1. Ru(0001) (clean surface), reaction Ru(cymene)(chd) → Ru(cymene)* + chd* (Ru(cymene)(chd) = (1,3-cyclohexadiene)(p-cymene)ruthenium) at a full inhibitor layer of butanethiol (bound by BuSH → C4H9S* + ½ H2; 5.7 per nm²), less one molecule per cell,, 1.57 nm² slab cell, gas phase at 10 Pa: transition-state theory on r2SCAN+rVV10 (remark: not checked against measurements; from a constrained structure, not a true saddle; the final products' energy is unknown; with estimated vibrations) log10 of the site-normalised net rate (s⁻¹) at 150 °C, parallel reactions not considered -63.6, log10 of the site-normalised net rate (s⁻¹) at 250 °C, parallel reactions not considered -52.0, log10 of the site-normalised net rate (s⁻¹) at 350 °C, parallel reactions not considered -44.1
2. a-HfO2 (6.7 OH/nm²), reaction [C6H13S]* + HfCl4 → Cl* + [C6H13S]HfCl3 at a full inhibitor layer of hexanethiol (bound by HexSH + OH* → C6H13S* + H2O; 4.2 per nm²), less one molecule per cell,, 1.19 nm² slab cell, gas phase at 10 Pa: transition-state theory on rev-vdW-DF2//r2SCAN+rVV10 (remark: not checked against measurements; a lower path may exist; from a constrained structure, not a true saddle; in the adsorbed product the ligand only bridges to the surface; one patch of a glass that a learned potential made; the products lie above the transition state; the separated products may be too high; the top may be a constrained point on the way into the layer; with estimated vibrations) log10 of the site-normalised net rate (s⁻¹) at 150 °C, parallel reactions not considered -1.3, log10 of the site-normalised net rate (s⁻¹) at 250 °C, parallel reactions not considered 1.3, log10 of the site-normalised net rate (s⁻¹) at 350 °C, parallel reactions not considered 1.3
3. a-Al2O3 (7.2 OH/nm²), reaction C5H7O2* + H2 → Hacac + H* at a full inhibitor layer of acetylacetone (enol) (bound by Hacac + OH* → C5H7O2* + H2O; 3.6 per nm²), 1.11 nm² slab cell, gas phase at 10 Pa: transition-state theory on r2SCAN+rVV10 (remark: this method missed its lab check on layers' densities and losses; one patch of a glass that a learned potential made; the loss may only thin the layer; the slab has a lower form) log10 of the site-normalised net rate (s⁻¹) at 150 °C, parallel reactions not considered -18.4, log10 of the site-normalised net rate (s⁻¹) at 250 °C, parallel reactions not considered -14.4, log10 of the site-normalised net rate (s⁻¹) at 350 °C, parallel reactions not considered -11.6, log10 of the site-normalised net rate (s⁻¹) at 450 °C, parallel reactions not considered -9.7
4. amorphous Si2N2O with 1.7 NH2, 3.4 OH and 3.4 NH per nm², reaction O-[C3H9Si]* + HfCl4 → O-HfCl3* + [C3H9Si]Cl at a full inhibitor layer of (dimethylamino)trimethylsilane (bound by SiMe3(NMe2) + H* → SiC3H9* + C2H7N; 2.5 per nm²), less one molecule per cell,, 1.18 nm² cell, gas at 10 Pa: transition-state theory on r2SCAN+rVV10 (remark: not checked against measurements; its edge-sharing tetrahedra may be unusually reactive; one patch of a glass that a learned potential made; the slab has a lower form; with estimated vibrations) log10 of the site-normalised net rate (s⁻¹) at 150 °C, parallel reactions not considered -8.8, log10 of the site-normalised net rate (s⁻¹) at 250 °C, parallel reactions not considered -7.4, log10 of the site-normalised net rate (s⁻¹) at 350 °C, parallel reactions not considered -6.4
5. NH2/NH-terminated amorphous Si3N4 (4.3 NH2/nm², 4.3 NH/nm²), reaction [C5HF6O2]* + MoO2Cl2 → Cl* + [C5HF6O2]MoO2Cl at a full inhibitor layer of hexafluoroacetylacetone (enol) (bound by Hhfac + NH2* → C5HO2F6* + NH3; 1.7 per nm²), 1.16 nm² slab cell, gas phase at 10 Pa: transition-state theory on HSE06-D3(BJ)//r2SCAN+rVV10 (remark: not checked against measurements; its edge-sharing tetrahedra may be unusually reactive; one patch of a glass that a learned potential made; the slab has a lower form; with estimated vibrations) log10 of the site-normalised net rate (s⁻¹) at 250 °C, parallel reactions not considered -15.3, log10 of the site-normalised net rate (s⁻¹) at 400 °C, parallel reactions not considered -12.1, log10 of the site-normalised net rate (s⁻¹) at 550 °C, parallel reactions not considered -10.1
6. hydroxylated m-ZrO2(-111) with 4.5 bridging OH/nm², reaction O-H* + HfCl4 → O-HfCl3* + HCl at a full inhibitor layer of butanal (bound by butanal + H* → C4H9O*; 3.0 per nm²), 1.33 nm² slab cell, gas phase at 10 Pa: transition-state theory on r2SCAN+rVV10 (remark: not checked against measurements; a lower path may exist; from a constrained structure, not a true saddle; other bonds change too; the top may be a constrained point on the way into the layer; with estimated vibrations) log10 of the site-normalised net rate (s⁻¹) at 150 °C, parallel reactions not considered -3.2, log10 of the site-normalised net rate (s⁻¹) at 250 °C, parallel reactions not considered 0.0, log10 of the site-normalised net rate (s⁻¹) at 350 °C, parallel reactions not considered 0.7
7. a-SiO2 (4.1 OH/nm²), reaction [C6H4N3]* + Mo(CO)6 → [C6H4N3]Mo(CO)5* + CO at a full inhibitor layer of benzotriazole (bound by benzotriazole + OH* → C6H4N3* + H2O; 2.1 per nm²), less one molecule per cell,, 1.45 nm² slab cell, gas phase at 10 Pa: transition-state theory on HSE06-D3(BJ)//r2SCAN+rVV10 (remark: not checked against measurements; from a constrained structure, not a true saddle; one patch of a glass that a learned potential made; the reference layer relaxed to a lower form; the slab has a lower form; with estimated vibrations) log10 of the site-normalised net rate (s⁻¹) at 150 °C, parallel reactions not considered -10.6, log10 of the site-normalised net rate (s⁻¹) at 250 °C, parallel reactions not considered -8.5, log10 of the site-normalised net rate (s⁻¹) at 350 °C, parallel reactions not considered -7.1
8. a-TiO2 (4.1 OH/nm²), reaction O-H* + Ru(EtCp)2 → O-Ru(EtCp)* + EtCpH (Ru(EtCp)2 = bis(ethylcyclopentadienyl)ruthenium) at a full inhibitor layer of butanethiol (bound by BuSH + OH* → C4H9S* + H2O; 2.7 per nm²), less one molecule per cell,, 1.46 nm² slab cell, gas phase at 10 Pa: transition-state theory on rev-vdW-DF2//r2SCAN+rVV10 (remark: not checked against measurements; one patch of a glass that a learned potential made; with estimated vibrations) log10 of the site-normalised net rate (s⁻¹) at 150 °C, parallel reactions not considered -17.5, log10 of the site-normalised net rate (s⁻¹) at 250 °C, parallel reactions not considered -14.4, log10 of the site-normalised net rate (s⁻¹) at 350 °C, parallel reactions not considered -12.4
9. amorphous Ta2O5 with 4.7 OH per nm², reaction O-H* + HfCpCl3 → O-Hf(C5H5)Cl2* + HCl (HfCpCl3 = trichloro(cyclopentadienyl)hafnium), 1.27 nm² cell, gas at 10 Pa: transition-state theory on optB88-vdW//r2SCAN+rVV10 (remark: r2SCAN+rVV10 missed its lab check on sticking probabilities; includes a surface proton's move; one patch of a glass that a learned potential made; other bonds change too; the slab has a lower form; with estimated vibrations) log10 of the site-normalised net rate (s⁻¹) at 150 °C, parallel reactions not considered 3.8, log10 of the site-normalised net rate (s⁻¹) at 250 °C, parallel reactions not considered 4.1, log10 of the site-normalised net rate (s⁻¹) at 350 °C, parallel reactions not considered 4.1, log10 of the site-normalised net rate (s⁻¹) at 450 °C, parallel reactions not considered 4.0
10. wurtzite CoO(0001) with 5.7 bridging OH per nm² (a model of cobalt's native oxide), reaction Ru(EtCp)2 → C14H17Ru* + H* (by C-H scission; Ru(EtCp)2 = bis(ethylcyclopentadienyl)ruthenium) at a full inhibitor layer of acetic acid (bound by AcOH + OH* → C2H3O2* + H2O; 5.7 per nm²), 1.40 nm² cell, gas at 10 Pa: transition-state theory on rev-vdW-DF2//r2SCAN+rVV10 (remark: not checked against measurements; a higher saddle may lie on the way; the product can fall back, so it assumes a further step that takes 1 s; this method nearly closes the oxide's gap; with estimated vibrations) log10 of the site-normalised net rate (s⁻¹) at 150 °C, parallel reactions not considered -37.0, log10 of the site-normalised net rate (s⁻¹) at 250 °C, parallel reactions not considered -32.7, log10 of the site-normalised net rate (s⁻¹) at 350 °C, parallel reactions not considered -29.7
11. Cl-terminated Si(100)-(2×1), one Cl per surface dimer atom, reaction SiCl4 → SiCl3* + Cl* (opening one of the surface's Si-Si bonds), 1.18 nm² slab cell, gas phase at 10 Pa: transition-state theory on optB88-vdW//r2SCAN+rVV10 (remark: r2SCAN+rVV10 missed its lab check on sticking probabilities; the product can fall back, so it assumes a further step that takes 1 s) log10 of the site-normalised net rate (s⁻¹) at 150 °C, parallel reactions not considered -38.3, log10 of the site-normalised net rate (s⁻¹) at 250 °C, parallel reactions not considered -30.9, log10 of the site-normalised net rate (s⁻¹) at 350 °C, parallel reactions not considered -26.6, log10 of the site-normalised net rate (s⁻¹) at 450 °C, parallel reactions not considered -24.6
12. clean TiN (100) facet, reaction [C5H7O2]* + Mo(MeCp)(CO)2(NO) → [C5H7O2]Mo(MeCp)(CO)(NO)* + CO (Mo(MeCp)(CO)2(NO) = dicarbonyl(methylcyclopentadienyl)(nitrosyl)molybdenum) at a full inhibitor layer of acetylacetone (enol) (bound by Hacac → C5H7O2* + ½ H2; 3.4 per nm²), less one molecule per cell,, 1.78 nm² slab cell, gas phase at 10 Pa: transition-state theory on optB88-vdW//r2SCAN+rVV10 (remark: not checked against measurements; an unconfirmed saddle; other bonds change too; with estimated vibrations) log10 of the site-normalised net rate (s⁻¹) at 150 °C, parallel reactions not considered -19.3, log10 of the site-normalised net rate (s⁻¹) at 250 °C, parallel reactions not considered -16.3, log10 of the site-normalised net rate (s⁻¹) at 350 °C, parallel reactions not considered -14.2
13. hydrogen-passivated Si0.5Ge0.5(100)-(2×1) surface with a single H on every dimer atom, reaction Ge-H* + SiH2Cl2 → Ge-Cl* + SiH3Cl, 1.22 nm² slab cell, gas phase at 10 Pa: transition-state theory on optB88-vdW//r2SCAN+rVV10 (remark: r2SCAN+rVV10 missed its lab check on sticking probabilities; one random arrangement of the alloy) log10 of the site-normalised net rate (s⁻¹) at 150 °C, parallel reactions not considered -9.5, log10 of the site-normalised net rate (s⁻¹) at 250 °C, parallel reactions not considered -7.6, log10 of the site-normalised net rate (s⁻¹) at 350 °C, parallel reactions not considered -6.2, log10 of the site-normalised net rate (s⁻¹) at 450 °C, parallel reactions not considered -5.2
14. Cu(111) (clean surface), reaction [C2H5O]* + RuCp2 → C5H5* + [C2H5O]Ru(C5H5) (RuCp2 = bis(cyclopentadienyl)ruthenium) at a full inhibitor layer of ethanol (bound by EtOH → C2H5O* + ½ H2; 4.7 per nm²), less one molecule per cell,, 1.48 nm² slab cell, gas phase at 10 Pa: transition-state theory on rev-vdW-DF2//r2SCAN+rVV10 (remark: not checked against measurements; a lower path may exist; an inhibitor lifts off the surface, over an unknown barrier; from a constrained structure, not a true saddle; the true top may be higher; with estimated vibrations) log10 of the site-normalised net rate (s⁻¹) at 150 °C, parallel reactions not considered -26.4, log10 of the site-normalised net rate (s⁻¹) at 250 °C, parallel reactions not considered -21.3, log10 of the site-normalised net rate (s⁻¹) at 350 °C, parallel reactions not considered -17.8
15. W(110) (clean surface), reaction WCl5 → WCl4* + Cl* at a full inhibitor layer of acetylacetone (enol) (bound by Hacac → C5H7O2* + ½ H2; 2.7 per nm²), 1.48 nm² slab cell, gas phase at 10 Pa: transition-state theory on rev-vdW-DF2//r2SCAN+rVV10 (remark: not checked against measurements; from a constrained structure, not a true saddle; the adsorbed precursor is ionized, so this holds only at about one per cell; the product can fall back, so it assumes a further step that takes 1 s; the top may be a constrained point on the way into the layer; with estimated vibrations) log10 of the site-normalised net rate (s⁻¹) at 250 °C, parallel reactions not considered -11.3, log10 of the site-normalised net rate (s⁻¹) at 400 °C, parallel reactions not considered -11.9, log10 of the site-normalised net rate (s⁻¹) at 550 °C, parallel reactions not considered -12.2